We ran r2SCAN meta-GGA on a free-standing (110) slab, 1.03 nm thick, of PtAl (space group P2$_1$3, #198) (18 atomic planes, both surfaces ending in Al 0.65 Å above the adjacent Al/Pt plane as cut, [001] transport direction, at 300 K) (remark: not checked against measurements) and found that its ballistic electrical conductance per unit transverse length is 5.00 G₀/nm, its specific ballistic conductance G$_b$/A is 0.375 ×10¹⁵ S/m², its ratio of ballistic conductance per cross-sectional area to that of the bulk is 1.85 and its conductivity ratio σ/σ$_{bulk}$ assuming equal, constant relaxation times is 1.48.